| Compound | System | Method | Remark | Isotropic ²⁹Si hyperfine coupling a [MHz] | Axial ²⁹Si hyperfine coupling b (A∥ = a + 2b) [MHz] |
|---|---|---|---|---|---|
| zinc-blende SiC | complex formed by an Al dopant on a Si site and an Al dopant on a Si site, 3C polytype, charge -1, spin 1/2, about C2v symmetry, nucleus: Si with 4 C at 1.83 to 1.89 Å, 1.83 Å from the atom with the most spin, mean of 2 alike | r2SCAN on HSE06 geometries | the isotropic part lacks core polarization | 19.8 | -0.19 |